formula; symmetry; case; functional; remark; result
sapphire (Al₂O₃); -; Ru in an interstitial position (Ruᵢ), charge 0, spin 1, about S6 symmetry, nucleus: Ru with 2 Al at 2.20 Å and 6 O at 2.22 Å, part of the defect and with the most spin; hybrid DFT (HSE06); "not checked against measurements; the ground state is unsure"; "quadrupole coupling eQVzz/h of ¹⁰¹Ru 136 MHz; field-gradient asymmetry η 0.00"
rutile TiO2; P42/mnm; Ru on Ti's site, charge +2, spin 1, about C2 symmetry, nucleus: Ru with 6 O at 1.80 to 2.07 Å, part of the defect and with the most spin; PBEsol on HSE06 geometries; not checked against measurements; quadrupole coupling eQVzz/h of ¹⁰¹Ru 131 MHz